Relaxed structures from a DFT study of the reaction N-Ti(NMe2)3* + N2H4 → N-Ti(NMe2)2(NHNH2)* + HNMe2 (co-reactant's ligand exchange; following N-H* + Ti(NMe2)4 → N-Ti(NMe2)3* + HNMe2; the grafted Ti is bonded to one NH of the surface) on β-Si3N4(0001) with 6.0 NH2 and 6.0 NH per nm²

They can include metastable forms, forms that only their symmetry keeps from distorting, and reference structures, such as a clean host or a free molecule. Many lattices were held, and may come from another functional. Learned potentials proposed many of the starting structures, and made any amorphous part.

A slab (6 C, 62 H, 72 N, 45 Si and 1 Ti atoms), relaxed in r2SCAN+rVV10 with the first 60 atoms held:
186
Lattice="13.1581 0 0 -6.5791 11.3953 0 0 0 27.5" pbc="T T F"
H 10.907 0.976 6
H 6.859 1.361 6
H 1.971 1.461 6
H 4.328 4.775 6
H 0.28 5.159 6
H 8.55 5.26 6
H -2.251 8.573 6
H 6.859 8.958 6
H 1.971 9.058 6
H 4.546 1.866 6.36
H -0.657 2.727 6.36
H 9.269 3.005 6.359
H -2.033 5.664 6.36
H 5.922 6.525 6.36
H 2.689 6.803 6.359
H 4.546 9.463 6.36
H -0.657 10.323 6.36
H -3.89 10.602 6.359
N 8.772 0 7.197
Si 10.487 0.212 7.197
Si 7.731 1.379 7.197
Si 1.52 2.207 7.197
N -0.203 2.392 7.197
N 4.609 2.426 7.197
N 8.752 2.779 7.197
N 2.193 3.798 7.197
Si 3.908 4.011 7.197
Si 1.152 5.177 7.197
Si 8.099 6.006 7.197
N -1.97 6.225 7.197
N 6.376 6.191 7.197
N 2.173 6.577 7.197
N -4.386 7.597 7.197
Si -2.672 7.809 7.197
Si 7.731 8.975 7.197
Si 1.52 9.804 7.197
N -0.203 9.989 7.197
N 4.609 10.023 7.197
N -4.406 10.375 7.197
N 4.386 0 8.649
N 10.985 1.02 8.649
N 1.97 1.372 8.649
N 6.783 1.406 8.649
Si 5.059 1.591 8.649
Si -1.152 2.42 8.649
Si 9.251 3.586 8.649
N -2.193 3.799 8.649
N 4.406 4.818 8.649
N 0.203 5.205 8.649
N 8.549 5.171 8.649
Si -1.52 5.389 8.649
Si 5.427 6.218 8.649
Si 2.672 7.384 8.649
N 4.386 7.597 8.649
N -2.173 8.617 8.649
N 1.97 8.969 8.649
N 6.782 9.003 8.649
Si 5.059 9.188 8.649
Si -1.152 10.017 8.649
Si -3.908 11.183 8.649
Si 10.492 0.2 10.1
Si 7.739 1.39 10.1
Si 1.506 2.208 10.101
N -0.218 2.391 10.093
N 4.615 2.413 10.091
N 8.763 2.791 10.092
N 2.193 3.799 10.133
Si 3.914 3.998 10.1
Si 1.161 5.191 10.103
Si 8.085 6.006 10.101
N -1.96 6.211 10.094
N 6.36 6.191 10.094
N 2.181 6.594 10.099
N -4.387 7.597 10.131
Si -2.665 7.795 10.099
Si 7.737 8.988 10.1
Si 1.506 9.803 10.109
N -0.218 9.988 10.091
N 4.616 10.008 10.096
N -4.402 10.39 10.093
N 2.193 11.394 10.13
Si 5.075 1.585 11.55
Si -1.169 10.008 11.545
N 4.381 0.001 11.634
N 10.995 0.999 11.553
N 1.948 1.377 11.557
N 6.794 1.428 11.552
Si -1.161 2.405 11.555
Si 9.251 3.602 11.552
N -2.188 3.796 11.642
N 4.413 4.799 11.555
N 0.221 5.222 11.559
N 8.533 5.174 11.553
Si -1.5 5.382 11.553
Si 5.416 6.206 11.555
Si 2.662 7.406 11.564
N -2.167 8.597 11.551
N 1.942 8.976 11.576
N 6.793 9.019 11.555
Si 5.071 9.182 11.557
Si -3.914 11.2 11.553
N 4.384 7.596 11.653
N -0.157 2.424 12.938
N 4.555 2.44 12.931
N 8.761 2.73 12.934
N -2.015 6.243 12.933
N 6.427 6.224 12.932
N -0.173 10.043 12.923
N 4.547 10.046 12.939
N -4.397 10.318 12.936
Si 10.47 0.232 13.016
Si 7.726 1.374 13.013
Si 1.536 2.21 13.02
Si 3.903 4.015 13.014
Si 1.147 5.161 13.024
Si 8.12 6.004 13.016
N 2.183 6.523 12.952
Si -2.677 7.815 13.01
Si 7.731 8.955 13.009
Si 1.517 9.822 13.046
N 8.767 0.01 13.166
N 2.197 3.799 13.189
N -4.381 7.594 13.177
H 4.137 1.807 13.614
H 9.519 2.669 13.617
H -0.502 3.099 13.622
H -2.433 5.611 13.617
H 2.953 6.453 13.62
H 6.09 6.903 13.616
H 4.158 9.416 13.639
H -3.633 10.265 13.61
H -0.517 10.727 13.597
N 10.899 1.125 14.426
N 6.733 1.314 14.422
N 2.098 1.371 14.425
N 4.384 4.904 14.416
N 0.141 5.092 14.428
N 8.678 5.174 14.423
H 1.678 8.01 14.412
N -2.22 8.707 14.416
N 6.721 8.895 14.414
H 1.787 0.414 14.538
H 8.386 4.214 14.55
H 5.374 5.098 14.498
H -1.228 8.876 14.532
N 1.888 9.008 14.52
H 6.077 9.668 14.52
H 11.882 1.327 14.555
H 6.066 2.059 14.566
H -0.52 5.845 14.565
H 10.496 0.682 15.248
H 7.223 1.068 15.274
H 2 1.895 15.286
H 4.011 4.53 15.28
H 0.635 4.874 15.283
H 8.608 5.703 15.282
H -2.632 8.365 15.275
H 7.229 8.729 15.274
H -1.151 10.718 15.673
H 3.633 7.286 15.962
H 2.549 5.94 16.28
H 4.76 9.122 16.299
Ti 1.867 9.47 16.396
H 5.455 10.737 16.496
C 3.006 6.833 16.736
C -1.003 10.754 16.749
C 4.709 10.032 16.903
N 3.379 10.601 16.876
H 5.412 0.4 17.072
N 0.316 10.299 17.122
N 1.984 7.743 17.203
H -1.782 10.14 17.23
H 10.648 1.157 17.313
H 8.919 0.892 17.583
H 3.665 6.494 17.552
C 9.903 0.422 17.66
H 0.626 6.203 17.669
H 5.029 9.775 17.927
C 1.083 7.096 18.126
H 0.275 7.767 18.421
C 0.531 10.422 18.556
H 10.115 0.241 18.729
H 1.512 10.024 18.847
H 7.069 0.077 18.882
H 1.603 6.76 19.039
H -0.231 9.866 19.123

A slab (6 C, 66 H, 74 N, 45 Si and 1 Ti atoms), relaxed in r2SCAN+rVV10 with the first 60 atoms held:
192
Lattice="13.1581 0 0 -6.5791 11.3953 0 0 0 27.5" pbc="T T F"
H 10.907 0.976 6
H 6.859 1.361 6
H 1.971 1.461 6
H 4.328 4.775 6
H 0.28 5.159 6
H 8.55 5.26 6
H -2.251 8.573 6
H 6.859 8.958 6
H 1.971 9.058 6
H 4.546 1.866 6.36
H -0.657 2.727 6.36
H 9.268 3.005 6.359
H -2.033 5.664 6.36
H 5.922 6.525 6.36
H 2.69 6.803 6.359
H 4.546 9.463 6.36
H -0.657 10.323 6.36
H -3.89 10.602 6.359
N 8.772 0 7.197
Si 10.487 0.212 7.197
Si 7.731 1.378 7.197
Si 1.52 2.207 7.197
N -0.203 2.392 7.197
N 4.609 2.426 7.197
N 8.752 2.779 7.197
N 2.193 3.798 7.197
Si 3.908 4.011 7.197
Si 1.152 5.177 7.197
Si 8.099 6.006 7.197
N -1.97 6.225 7.197
N 6.376 6.19 7.197
N 2.173 6.577 7.197
N -4.386 7.597 7.197
Si -2.672 7.809 7.197
Si 7.731 8.975 7.197
Si 1.52 9.804 7.197
N -0.203 9.989 7.197
N 4.609 10.023 7.197
N -4.406 10.375 7.197
N 4.386 0 8.649
N 10.985 1.02 8.649
N 1.97 1.372 8.649
N 6.782 1.406 8.649
Si 5.059 1.591 8.649
Si -1.152 2.42 8.649
Si 9.251 3.586 8.649
N -2.193 3.798 8.649
N 4.406 4.818 8.649
N 0.203 5.205 8.649
N 8.549 5.171 8.649
Si -1.52 5.39 8.649
Si 5.427 6.218 8.649
Si 2.672 7.384 8.649
N 4.386 7.597 8.649
N -2.173 8.617 8.649
N 1.97 8.969 8.649
N 6.782 9.003 8.649
Si 5.059 9.188 8.649
Si -1.152 10.017 8.649
Si -3.908 11.183 8.649
Si 10.489 0.198 10.095
Si 7.739 1.388 10.099
Si 1.509 2.21 10.1
N -0.215 2.395 10.092
N 4.612 2.411 10.093
N 8.761 2.791 10.093
N 2.191 3.802 10.135
Si 3.912 3.998 10.1
Si 1.158 5.194 10.104
Si 8.084 6.008 10.1
N -1.961 6.21 10.097
N 6.359 6.191 10.095
N 2.179 6.595 10.098
N -4.384 7.598 10.133
Si -2.662 7.797 10.101
Si 7.736 8.987 10.101
Si 1.506 9.801 10.113
N -0.219 9.987 10.096
N 4.614 10.008 10.095
N -4.4 10.389 10.094
N 2.192 11.393 10.125
N 10.99 1.004 11.539
N 6.793 1.425 11.549
Si -1.164 2.405 11.545
N 1.955 1.377 11.554
Si 5.075 1.582 11.55
Si 9.246 3.601 11.552
N -2.191 3.797 11.649
N 4.412 4.796 11.554
N 0.217 5.228 11.566
N 8.53 5.174 11.552
Si -1.504 5.384 11.559
Si 5.41 6.206 11.554
Si 2.662 7.408 11.561
N 4.382 7.597 11.649
N -2.157 8.592 11.558
N 1.943 8.975 11.578
N 6.789 9.016 11.553
Si 5.069 9.185 11.559
Si -1.156 10.004 11.56
Si -3.912 11.197 11.554
N -2.194 11.39 11.646
N -0.152 2.409 12.923
N 4.565 2.441 12.934
N 8.754 2.737 12.938
N 6.412 6.218 12.937
N 2.189 6.515 12.944
N -0.158 10.039 12.949
N 4.557 10.055 12.939
N -4.412 10.322 12.934
Si 10.47 0.236 13.001
Si 7.726 1.374 13.009
Si 1.543 2.204 13.018
Si 3.907 4.013 13.015
Si 1.158 5.154 13.026
Si 8.103 6.004 13.011
N -2.037 6.233 12.95
Si -2.695 7.816 13.01
Si 7.719 8.958 13.012
N 8.771 0.018 13.146
Si 1.547 9.818 13.067
N 2.2 3.791 13.186
N 8.763 7.59 13.174
H 4.161 1.808 13.624
H 9.52 2.661 13.611
H -0.557 2.995 13.646
H -2.554 5.607 13.575
H 2.969 6.438 13.601
H 6.079 6.905 13.615
H 4.139 9.435 13.636
H -3.651 10.268 13.613
H -0.47 10.785 13.576
H 1.82 8.015 14.347
N 10.889 1.151 14.402
N 6.738 1.295 14.424
N 2.087 1.372 14.431
N 4.355 4.908 14.416
N 8.67 5.171 14.418
H -0.715 5.578 14.425
N -2.253 8.748 14.386
N 6.716 8.882 14.416
H -1.308 9.105 14.417
H 8.382 4.205 14.521
H 5.334 5.126 14.545
N 0.222 5.197 14.476
N 2.018 9.008 14.506
H 6.048 9.63 14.542
H 1.769 0.422 14.569
H 11.88 1.262 14.574
H 6.086 2.05 14.589
H 0.312 4.449 15.147
H 10.437 0.718 15.206
H 7.25 1.049 15.264
H 2.058 1.909 15.288
H 3.92 4.602 15.276
H 8.534 5.688 15.278
H -2.651 8.519 15.285
H 7.212 8.689 15.277
H 0.578 6.809 15.716
H -0.665 10.426 15.787
H -0.403 8.087 15.899
H 2.791 6.533 15.985
N 0.392 7.613 16.328
H 5.4 11.087 16.354
Ti 2.045 9.291 16.467
H 4.949 9.374 16.497
C 4.78 10.368 16.917
C -0.674 10.492 16.876
N 3.371 10.71 16.873
H 4.246 6.383 16.968
C 3.172 6.631 17.004
H 5.567 0.117 17.124
H 10.37 1.385 17.115
H -1.451 9.802 17.265
H 8.695 0.898 17.442
N 0.627 10.21 17.431
C 9.736 0.585 17.534
N 2.972 7.97 17.51
H 2.666 5.876 17.629
N 0.036 7.079 17.618
H -0.969 6.935 17.671
H 5.167 10.368 17.951
H 0.278 7.798 18.294
H 9.987 0.536 18.611
H 4.631 7.858 18.813
C 3.561 8.128 18.816
C 0.666 10.503 18.844
H 7.011 0.165 19.05
H 3.48 9.161 19.16
H 1.653 10.294 19.26
H -0.073 9.904 19.408
H 3.071 7.478 19.56

A slab (6 C, 66 H, 74 N, 45 Si and 1 Ti atoms), relaxed in r2SCAN+rVV10 with the first 60 atoms held:
192
Lattice="13.1581 0 0 -6.5791 11.3953 0 0 0 27.5" pbc="T T F"
H 10.907 0.976 6
H 6.859 1.361 6
H 1.971 1.461 6
H 4.328 4.775 6
H 0.28 5.159 6
H 8.55 5.26 6
H -2.251 8.573 6
H 6.859 8.958 6
H 1.971 9.058 6
H 4.546 1.866 6.36
H -0.657 2.727 6.36
H 9.268 3.005 6.359
H -2.033 5.664 6.36
H 5.922 6.525 6.36
H 2.69 6.803 6.359
H 4.546 9.463 6.36
H -0.657 10.323 6.36
H -3.89 10.602 6.359
N 8.772 0 7.197
Si 10.487 0.212 7.197
Si 7.731 1.378 7.197
Si 1.52 2.207 7.197
N -0.203 2.392 7.197
N 4.609 2.426 7.197
N 8.752 2.779 7.197
N 2.193 3.798 7.197
Si 3.908 4.011 7.197
Si 1.152 5.177 7.197
Si 8.099 6.006 7.197
N -1.97 6.225 7.197
N 6.376 6.19 7.197
N 2.173 6.577 7.197
N -4.386 7.597 7.197
Si -2.672 7.809 7.197
Si 7.731 8.975 7.197
Si 1.52 9.804 7.197
N -0.203 9.989 7.197
N 4.609 10.023 7.197
N -4.406 10.375 7.197
N 4.386 0 8.649
N 10.985 1.02 8.649
N 1.97 1.372 8.649
N 6.782 1.406 8.649
Si 5.059 1.591 8.649
Si -1.152 2.42 8.649
Si 9.251 3.586 8.649
N -2.193 3.798 8.649
N 4.406 4.818 8.649
N 0.203 5.205 8.649
N 8.549 5.171 8.649
Si -1.52 5.39 8.649
Si 5.427 6.218 8.649
Si 2.672 7.384 8.649
N 4.386 7.597 8.649
N -2.173 8.617 8.649
N 1.97 8.969 8.649
N 6.782 9.003 8.649
Si 5.059 9.188 8.649
Si -1.152 10.017 8.649
Si -3.908 11.183 8.649
Si 10.492 0.199 10.101
Si 7.74 1.389 10.097
Si 1.505 2.208 10.102
N -0.219 2.39 10.095
N 4.613 2.413 10.091
N 8.76 2.791 10.092
N 2.19 3.8 10.129
Si 3.91 3.998 10.098
Si 1.157 5.191 10.104
Si 8.084 6.007 10.101
N -1.965 6.211 10.091
N 6.359 6.192 10.096
N 2.181 6.594 10.099
N -4.386 7.598 10.134
Si -2.665 7.797 10.1
Si 7.737 8.988 10.101
Si 1.508 9.801 10.111
N -0.217 9.985 10.095
N 4.615 10.007 10.097
N -4.398 10.389 10.093
N 2.193 11.393 10.128
N 6.793 1.425 11.546
Si 5.075 1.586 11.549
Si -1.507 5.38 11.549
N 10.992 0.999 11.554
N 1.951 1.375 11.555
Si -1.163 2.405 11.558
Si 9.247 3.602 11.553
N 10.965 3.795 11.639
N 4.41 4.798 11.552
N 0.212 5.224 11.555
N 8.526 5.173 11.555
Si 5.413 6.203 11.556
Si 2.662 7.4 11.565
N -2.164 8.597 11.556
N 1.947 8.973 11.578
N 6.793 9.021 11.556
Si 5.071 9.182 11.559
Si -1.16 10.004 11.556
Si -3.908 11.201 11.551
N -2.19 11.394 11.641
N 4.384 7.594 11.657
N -0.165 2.413 12.943
N 4.556 2.444 12.931
N 8.757 2.73 12.936
N -2.045 6.235 12.925
N 6.417 6.216 12.941
N -0.161 10.029 12.944
N 4.553 10.047 12.941
N -4.391 10.322 12.932
Si 10.472 0.231 13.018
Si 7.725 1.37 13.002
Si 1.529 2.207 13.018
Si 3.887 4.014 13.006
Si 1.13 5.154 13.029
Si 8.112 6.006 13.017
N 2.177 6.516 12.95
Si -2.689 7.813 13.007
Si 7.73 8.969 13.011
Si 1.537 9.82 13.052
N 8.769 0.01 13.158
N 2.187 3.795 13.165
N 8.766 7.598 13.182
H 4.136 1.814 13.616
H 9.519 2.662 13.614
H -0.493 3.097 13.629
H -2.489 5.601 13.592
H 2.953 6.426 13.611
H 6.084 6.904 13.617
H 4.176 9.421 13.65
H -3.637 10.281 13.619
H -0.492 10.739 13.6
H 1.735 7.981 14.337
N 10.88 1.116 14.439
N 6.718 1.308 14.405
N 2.088 1.378 14.435
N 4.325 4.907 14.417
N 0.114 5.08 14.412
N 8.679 5.175 14.422
H -0.627 5.771 14.42
N -2.216 8.7 14.418
N 6.738 8.922 14.421
H 6.059 2.068 14.519
H 8.392 4.213 14.544
H -1.224 8.899 14.487
N 1.956 8.975 14.508
H 1.759 0.427 14.551
H 11.856 1.32 14.606
H 5.306 5.098 14.57
H 6.086 9.683 14.563
H 7.259 1.16 15.248
H 10.438 0.699 15.253
H 1.935 1.917 15.28
H 3.862 4.592 15.26
H 0.609 5.085 15.307
H 8.618 5.699 15.284
H -2.59 8.325 15.281
H 7.244 8.707 15.271
H 4.583 7.499 15.388
H -1.144 10.806 15.747
H 0.145 7.215 16.156
Ti 2.011 9.046 16.42
C 4.657 7.465 16.475
H 8.994 1.527 16.822
H 4.72 6.407 16.784
N 0.936 7.349 16.791
H 5.614 7.931 16.768
C -1.147 10.709 16.831
H 2.468 6.083 16.888
N 1.46 6.024 17.007
H 7.516 0.588 17.077
N 3.549 8.138 17.094
H -0.496 8.793 17.073
N 2.702 10.836 17.061
H 11.065 0.58 17.216
H 4.718 10.218 17.214
H -2.152 10.418 17.162
H 5.649 0.292 17.263
N -0.142 9.726 17.28
C 8.564 0.661 17.357
C 4.06 11.017 17.555
H 1.31 5.773 17.983
H 8.604 0.923 18.432
C 3.609 8.057 18.536
C -0.012 9.76 18.746
H 4.094 11.05 18.66
H 3.516 7.017 18.892
H 4.562 8.452 18.922
H 2.806 8.642 18.996
H 0.531 10.657 19.046
H 0.538 8.875 19.07
H -0.994 9.76 19.236

A slab (6 C, 66 H, 74 N, 45 Si and 1 Ti atoms), relaxed in r2SCAN+rVV10 with the first 60 atoms held:
192
Lattice="13.1581 0 0 -6.5791 11.3953 0 0 0 27.5" pbc="T T F"
H 10.907 0.976 6
H 6.859 1.361 6
H 1.971 1.461 6
H 4.328 4.775 6
H 0.28 5.159 6
H 8.55 5.26 6
H -2.251 8.573 6
H 6.859 8.958 6
H 1.971 9.058 6
H 4.546 1.866 6.36
H -0.657 2.727 6.36
H 9.269 3.005 6.359
H -2.033 5.664 6.36
H 5.922 6.525 6.36
H 2.689 6.803 6.359
H 4.546 9.463 6.36
H -0.657 10.323 6.36
H -3.89 10.602 6.359
N 8.772 0 7.197
Si 10.487 0.212 7.197
Si 7.731 1.379 7.197
Si 1.52 2.207 7.197
N -0.203 2.392 7.197
N 4.609 2.426 7.197
N 8.752 2.779 7.197
N 2.193 3.798 7.197
Si 3.908 4.011 7.197
Si 1.152 5.177 7.197
Si 8.099 6.006 7.197
N -1.97 6.225 7.197
N 6.376 6.191 7.197
N 2.173 6.577 7.197
N -4.386 7.597 7.197
Si -2.672 7.809 7.197
Si 7.731 8.975 7.197
Si 1.52 9.804 7.197
N -0.203 9.989 7.197
N 4.609 10.023 7.197
N -4.406 10.375 7.197
N 4.386 0 8.649
N 10.985 1.02 8.649
N 1.97 1.372 8.649
N 6.783 1.406 8.649
Si 5.059 1.591 8.649
Si -1.152 2.42 8.649
Si 9.251 3.586 8.649
N -2.193 3.799 8.649
N 4.406 4.818 8.649
N 0.203 5.205 8.649
N 8.549 5.171 8.649
Si -1.52 5.389 8.649
Si 5.427 6.218 8.649
Si 2.672 7.384 8.649
N 4.386 7.597 8.649
N -2.173 8.617 8.649
N 1.97 8.969 8.649
N 6.782 9.003 8.649
Si 5.059 9.188 8.649
Si -1.152 10.017 8.649
Si -3.908 11.183 8.649
Si 10.49 0.199 10.097
Si 7.739 1.385 10.099
Si 1.507 2.206 10.102
N -0.217 2.393 10.092
N 4.614 2.412 10.095
N 8.759 2.789 10.091
N 2.194 3.798 10.132
Si 3.913 3.997 10.099
Si 1.16 5.189 10.099
Si 8.085 6.007 10.101
N -1.964 6.211 10.093
N 6.358 6.192 10.097
N 2.184 6.591 10.096
N -4.386 7.597 10.13
Si -2.664 7.798 10.101
Si 7.738 8.987 10.098
Si 1.506 9.799 10.114
N -0.219 9.984 10.096
N 4.617 10.008 10.096
N -4.398 10.388 10.093
N 2.193 11.39 10.124
N 10.987 1.008 11.541
N 6.793 1.417 11.545
N 0.212 5.215 11.547
N 1.956 1.37 11.554
Si 5.079 1.581 11.553
Si -1.164 2.408 11.551
Si 9.241 3.597 11.553
N 10.961 3.795 11.646
N 4.408 4.804 11.557
N 8.529 5.172 11.552
Si -1.509 5.381 11.552
Si 5.416 6.21 11.558
Si 2.661 7.405 11.559
N -2.166 8.597 11.555
N 1.945 8.971 11.577
N 6.792 9.014 11.552
Si 5.072 9.194 11.562
Si -1.153 9.999 11.564
Si -3.905 11.194 11.553
N -2.188 11.39 11.648
N 4.384 7.601 11.67
N -0.158 2.408 12.933
N 4.574 2.449 12.939
N 8.728 2.737 12.935
N -2.015 6.245 12.935
N 6.419 6.209 12.945
N 2.185 6.495 12.937
N 4.569 10.075 12.946
N -4.398 10.314 12.934
Si 10.457 0.252 13.004
Si 7.713 1.362 13.014
Si 1.534 2.194 13.017
Si 3.892 4.008 13.004
Si 1.133 5.141 13.009
Si 8.119 5.994 13.018
Si -2.68 7.816 13.013
Si 7.739 8.947 12.998
N -0.158 10.007 12.954
N 8.765 0.007 13.147
Si 1.541 9.802 13.074
N 2.191 3.786 13.178
N 8.773 7.583 13.169
H 4.176 1.813 13.631
H 9.488 2.678 13.615
H -0.498 3.089 13.615
H -2.429 5.611 13.619
H 2.981 6.371 13.562
H 6.098 6.904 13.619
H 4.088 9.451 13.599
H -3.631 10.251 13.608
H -0.503 10.692 13.629
H 2.015 7.982 14.315
N 10.851 1.197 14.394
N 6.743 1.252 14.426
N 2.1 1.368 14.426
N 4.348 4.899 14.443
N 0.115 5.049 14.398
N 8.68 5.173 14.429
N -2.254 8.726 14.412
N 6.722 8.908 14.404
H 1.805 0.408 14.548
H 5.352 5.051 14.503
H -1.276 8.956 14.527
N 2.089 8.991 14.483
H 6.13 9.73 14.454
H 11.822 1.397 14.587
H 8.392 4.215 14.575
H -0.527 5.814 14.555
H 6.112 1.993 14.687
H 7.196 0.804 15.215
H 10.347 0.934 15.233
H 0.6 4.802 15.25
H 2.007 1.894 15.285
H 4.019 4.412 15.272
H 8.65 5.715 15.282
H 3.91 6.933 15.348
H 4.9 8.212 15.347
H -2.668 8.411 15.28
H 7.242 8.802 15.269
H 5.144 10.623 15.741
N 4.185 7.743 15.912
H 2.071 6.313 16.14
H -0.916 10.875 16.201
H -0.395 9.187 16.392
Ti 2.429 9.267 16.416
C -0.319 10.189 16.823
C 5.154 10.581 16.83
N 1.072 10.591 16.91
H 5.195 6.334 16.956
H 0.609 6.116 17.112
C 1.656 6.461 17.14
N 4.87 7.288 17.102
H 12.028 0.189 17.185
H 5.936 9.872 17.154
H 7.127 1.217 17.277
N 3.861 10.201 17.335
H 8.814 0.778 17.637
N 1.736 7.845 17.551
C 7.783 0.419 17.666
H 2.19 5.788 17.836
H 4.159 7.263 17.829
H -0.793 10.158 17.819
H 7.495 0.283 18.726
H 0.016 7.654 18.767
C 1.054 8.024 18.814
C 3.852 10.261 18.78
H 1.016 9.078 19.093
H 4.099 11.273 19.142
H 4.595 9.571 19.214
H 2.871 10 19.182
H 1.553 7.471 19.628

A slab (6 C, 66 H, 74 N, 45 Si and 1 Ti atoms), relaxed in r2SCAN+rVV10 with the first 60 atoms held:
192
Lattice="13.1581 0 0 -6.5791 11.3953 0 0 0 27.5" pbc="T T F"
H 10.907 0.976 6
H 6.859 1.361 6
H 1.971 1.461 6
H 4.328 4.775 6
H 0.28 5.159 6
H 8.55 5.26 6
H -2.251 8.573 6
H 6.859 8.958 6
H 1.971 9.058 6
H 4.546 1.866 6.36
H -0.657 2.727 6.36
H 9.269 3.005 6.359
H -2.033 5.664 6.36
H 5.922 6.525 6.36
H 2.689 6.803 6.359
H 4.546 9.463 6.36
H -0.657 10.323 6.36
H -3.89 10.602 6.359
N 8.772 0 7.197
Si 10.487 0.212 7.197
Si 7.731 1.379 7.197
Si 1.52 2.207 7.197
N -0.203 2.392 7.197
N 4.609 2.426 7.197
N 8.752 2.779 7.197
N 2.193 3.798 7.197
Si 3.908 4.011 7.197
Si 1.152 5.177 7.197
Si 8.099 6.006 7.197
N -1.97 6.225 7.197
N 6.376 6.191 7.197
N 2.173 6.577 7.197
N -4.386 7.597 7.197
Si -2.672 7.809 7.197
Si 7.731 8.975 7.197
Si 1.52 9.804 7.197
N -0.203 9.989 7.197
N 4.609 10.023 7.197
N -4.406 10.375 7.197
N 4.386 0 8.649
N 10.985 1.02 8.649
N 1.97 1.372 8.649
N 6.783 1.406 8.649
Si 5.059 1.591 8.649
Si -1.152 2.42 8.649
Si 9.251 3.586 8.649
N -2.193 3.799 8.649
N 4.406 4.818 8.649
N 0.203 5.205 8.649
N 8.549 5.171 8.649
Si -1.52 5.389 8.649
Si 5.427 6.218 8.649
Si 2.672 7.384 8.649
N 4.386 7.597 8.649
N -2.173 8.617 8.649
N 1.97 8.969 8.649
N 6.782 9.003 8.649
Si 5.059 9.188 8.649
Si -1.152 10.017 8.649
Si -3.908 11.183 8.649
Si 10.489 0.196 10.096
Si 7.74 1.388 10.099
Si 1.509 2.212 10.098
N -0.215 2.393 10.091
N 4.612 2.412 10.092
N 8.761 2.791 10.092
N 2.192 3.802 10.131
Si 3.913 3.999 10.1
Si 1.159 5.194 10.103
Si 8.085 6.008 10.1
N -1.959 6.21 10.095
N 6.36 6.192 10.095
N 2.179 6.595 10.098
N -4.383 7.598 10.133
Si -2.659 7.797 10.104
Si 7.737 8.985 10.101
Si 1.505 9.8 10.113
N -0.22 9.988 10.094
N 4.616 10.007 10.096
N -4.4 10.388 10.092
N 2.191 11.392 10.123
N 10.987 1.002 11.542
N 6.794 1.428 11.549
Si 5.077 1.586 11.55
Si -1.166 2.401 11.542
Si -3.913 11.2 11.547
N 1.956 1.379 11.551
Si 9.247 3.602 11.551
N -2.19 3.794 11.644
N 4.412 4.797 11.554
N 0.219 5.22 11.562
N 8.533 5.175 11.551
Si -1.502 5.38 11.554
Si 5.412 6.206 11.556
Si 2.659 7.407 11.564
N -2.152 8.59 11.563
N 1.938 8.975 11.58
N 6.792 9.013 11.554
Si 5.07 9.184 11.562
Si -1.158 10.007 11.558
N -2.196 11.394 11.645
N 4.381 7.596 11.654
N -0.154 2.395 12.921
N 4.566 2.445 12.934
N 8.754 2.74 12.936
N -2.029 6.231 12.942
N 6.419 6.212 12.936
N 2.179 6.513 12.944
N -0.163 10.059 12.948
N 4.559 10.055 12.944
N -4.417 10.323 12.926
Si 10.469 0.235 13.007
Si 7.729 1.377 13.01
Si 1.541 2.201 13.015
Si 3.905 4.017 13.016
Si 1.155 5.148 13.026
Si 8.112 6.001 13.015
Si -2.683 7.812 13.023
Si 7.723 8.949 13.013
N 8.769 0.017 13.148
Si 1.541 9.816 13.071
N 2.199 3.786 13.183
N 8.772 7.59 13.176
H 4.174 1.81 13.628
H 9.512 2.679 13.618
H -2.53 5.605 13.58
H 2.948 6.454 13.615
H 6.08 6.889 13.621
H 4.14 9.435 13.64
H -3.692 10.356 13.636
H -0.449 10.835 13.552
H -0.585 2.937 13.661
H 1.772 8.011 14.345
H -1.384 9.253 14.344
N 10.886 1.148 14.415
N 6.74 1.3 14.422
N 2.073 1.368 14.434
N 4.348 4.913 14.419
N 8.686 5.176 14.421
H -0.694 5.614 14.413
N 6.728 8.881 14.416
N 0.226 5.192 14.488
N -2.169 8.621 14.45
N 1.998 8.998 14.505
H 1.694 0.448 14.612
H 11.876 1.226 14.61
H 6.09 2.055 14.595
H 8.382 4.223 14.566
H 5.328 5.117 14.562
H 6.051 9.618 14.554
H 0.211 4.359 15.06
H -2.839 8.922 15.14
H 10.407 0.733 15.213
H 7.238 1.03 15.264
H 2.099 1.928 15.276
H 3.894 4.624 15.274
H 8.644 5.717 15.274
H 7.186 8.626 15.281
H 0.53 6.847 15.735
H -0.557 8.043 15.785
H -0.729 10.556 15.769
H 2.544 6.423 16.076
N 0.255 7.67 16.285
H 4.808 9.222 16.316
H 5.357 10.912 16.255
Ti 1.933 9.283 16.468
C 4.724 10.195 16.808
H 4.08 6.365 16.94
C -0.741 10.568 16.86
N 3.342 10.622 16.864
C 3.002 6.57 17.057
H 5.503 0.179 17.162
H 10.472 1.248 17.217
H -1.497 9.846 17.216
N 0.564 10.269 17.396
H -0.541 6.299 17.539
C 9.814 0.456 17.618
H 8.788 0.827 17.603
N -0.217 7.263 17.588
N 2.78 7.907 17.559
H 2.601 5.796 17.738
H 5.169 10.105 17.814
H 0.61 7.276 18.181
H 10.116 0.322 18.674
H 4.547 7.839 18.723
C 3.478 8.098 18.808
C 0.58 10.418 18.834
H 6.907 0.054 19.136
H 3.413 9.136 19.138
H 1.567 10.188 19.24
H -0.151 9.747 19.311
H 3.061 7.461 19.607
